Computed values

Within HISS, a film with its surfaces parallel to the (101) planes of W₂Cr (thickness ≈ 12 Å, indexed as {310} in the underlying cubic cell, Si substituted for the outermost W) is found to have a calculated band gap of 0.00 eV.

the tetragonal Ba₂SrCa (110) surface (P4mm) (film thickness 13.5 Å) was studied in r2SCAN meta-GGA, where its ⟨dNN⟩ equals 4.029 Å, its film thickness (nucleus to nucleus) equals 10.56 Å and its smallest interatomic separation equals 3.945 Å.

A Sr-for-Gd substitution in tetragonal GdSn₃ (P4/mmm) (sublattice concentration 1/8) was studied in GGA-PBEsol, where its unit cell dimension a equals 4.661 Å, its lattice constant c equals 4.666 Å, its mean dopant-site bond length (CN = 12) equals 3.333 Å and its volumetric strain based on volume per atom equals 1.009 %.

A Ti-for-Zr substitution in hexagonal HfZrB₄ (P6/mmm) (sublattice concentration 1/4) was studied in r²SCAN+D3(BJ)-ATM, where its DOS near EF (about ±0.4 eV) equals 0.098 states/eV per atom.

Within r²SCAN+D3(BJ), a neutral S vacancy (site 1 of 6) in trigonal HfTiSnS₆ (P3m1) (vs. pure elements, 36 atoms/cell) is found to have a formation enthalpy of 2.42 eV.

SrCoNi2 (R-3m) was studied in MACE-MPA-0 (machine-learned potential), where its B0 equals 72 GPa.

The (100) surface of BeZnS2 (Pna21) (12.4 Å film) was studied in HISS (remark: doubtful: it includes the strain energy of another functional's geometry), where its surface energy per unit area equals 0.54 J m-2.

Y2RuNi (Fm-3m) was studied in r2SCAN meta-GGA, where its unit cell dimension a equals 6.767 Å, its mass per unit volume equals 7.237 g/cm^3, its ⟨dNN⟩ equals 2.930 Å and its smallest interatomic separation equals 2.930 Å.

Within SevenNet-0+D3(BJ) (machine-learned potential), a Cl-for-O substitution in rhombohedral Ba₂LaRuO₆ (R3̄) (sublattice concentration 1/18) (remark: not the ground state) is found to have a substitutional energy of 0.90 eV.

Within WC, an In-for-Au substitution (6-fold site) in rhombohedral Ni₃Au₃Te₈ (R3̄m) (sublattice concentration 1/6) (remark: doubtful: it includes the strain energy of another functional's geometry) is found to have a substitutional energy of -0.63 eV.

MgHf4N5 (I4/m) was studied in r2SCAN meta-GGA, where its formation energy from the elements equals -1.83 eV per atom.

Within optB88-vdW, monoclinic ZrNbSe₂Te₂ (C2/m) is found to have a DOS near EF (about ±0.4 eV) of 0.429 states/eV per atom.

monoclinic Sc₅Si₆ (P2/m) was studied in r2SCAN meta-GGA, where its unit cell dimension a equals 3.701 Å, its lattice parameter b equals 3.943 Å and its lattice constant c equals 13.52 Å.

the rhombohedral Cs₅CuSb₂ (112̄0) surface (R3̄m) (film thickness 15.9 Å) was studied in DFT-LDA, where its electron affinity equals 1.40 eV.

Within MACE-MPA-0 (machine-learned potential), InPS (P21/m) is found to have a V/N of 21.3 Å³/atom.

Within GGA-PBEsol, the (11-20) surface of HfTe (P-6m2) (11.1 Å film) is found to have a DOS near EF (about ±0.2 eV) of 0.449 states/eV per atom.

An Al-for-Li substitution in LiNbO3-type LiTaO₃ (sublattice concentration 1/8) was studied in GGA-PBEsol (remark: doubtful: the moment doesn't fit the electron count, so bands are partly filled on this k-mesh), where its total magnetization of the cell equals 0.628 μB and its largest local spin magnetic moment μ_spin equals 0.065 μB.

A neutral Pt-on-Ti antisite defect (site 2 of 2) in monoclinic Ti₂Pt₂Se₇Te (Pm) (24-atom simulation cell) was studied in GGA-PBEsol, where its DOS near EF (about ±0.4 eV) equals 0.324 states/eV per atom.

the orthorhombic HfTi₂AlN (110) surface (Cmcm) (film thickness 6.0 Å) was studied in HSE06 hybrid DFT (remark: doubtful: it includes the strain energy of another functional's geometry), where its surface energy per unit area equals 2.46 J m-2.

Within GFN1-xTB (tight binding), orthorhombic Ga₈P₆AsSb (Amm2) is found to have a polycrystalline shear modulus in the Voigt-Reuss-Hill approximation of 34.53 GPa, a VRH-averaged elastic modulus E of 88.11 GPa, a VRH Poisson's ratio of 0.276 and a Vickers hardness predicted by an empirical model of 5.214 GPa.

Within HISS, a film with its surfaces parallel to the (100) planes of Ta₄WC₅ (thickness ≈ 14 Å, indexed as {211} in the underlying cubic cell, Nb substituted for the outermost Ta) is found to have a DOS near EF (about ±0.2 eV) of 0.351 states/eV per atom.

tetragonal MgAgCu (P4/nmm) was studied in PET-MAD-S 1.6 (machine-learned potential), where its single-crystal elastic constant C44 equals 58.43 GPa, its VRH Poisson's ratio equals 0.323, its isotropic aggregate VP equals 4.049 km/s, its polycrystalline transverse sound velocity equals 2.070 km/s and its elastic Debye temperature θD equals 275.0 K.

trigonal Y₂SSeH₂ (P3̄m1) was studied in PET-OMAD-S (machine-learned potential), where its B0 equals 87 GPa.

Within DFT-LDA, a film with its surfaces parallel to the (100) planes of InP (≈14 Å thick, P → N substitution at the outermost P sites) is found to have an ionisation energy of 5.19 eV.